thermal ALD of HfSi on Si-terminated HfSi(210) (axes b < c < a) from Hf(CH3O)(MeCp)2(CH3), then SiH3CH3 (doses: 10 Pa for 2 s then 100 Pa for 10 s, with 5 s purges) was studied in a mean-field microkinetic model on RPBE//rev-vdW-DF2 (worse than guessing on published processes) (remark: this model missed its lab check; the model has no sink for the precursor's carbon, so any that stays limits growth; no growth of HfSi; that may be false, as this functional puts deposition too far uphill), where its net growth per cycle of hafnium at a deposition temperature of 400 °C equals 0.00 atoms/nm² and its net growth per cycle of silicon at a deposition temperature of 400 °C equals 0.00 atoms/nm².